Formula; Method; Remark; Inverse areal capacitance of the interface with ions held fixed [m²/F]; Frozen-ion interfacial contribution to the equivalent oxide thickness [angstrom]
BN(110) [F-43m]/Cu(110) [Fm-3m] junction; r²SCAN+rVV10; "an idealized interface; this method failed its lab check"; -1.8; -0.6
Al2O3(100) [C2/m]/Cu(100) [Fm-3m] junction; r²SCAN+rVV10; "an idealized interface; this method failed its lab check"; 0.6; 0.2
MgO(100) [Fm-3m]/Pd(100) [Fm-3m] junction; r²SCAN+rVV10; "an idealized interface; this method failed its lab check"; -1.3; -0.5
HfSiO4(101) [I4_1/amd]/Mo(110) [Im-3m] junction; r²SCAN+rVV10; "an idealized interface; this method failed its lab check"; -0.4; -0.1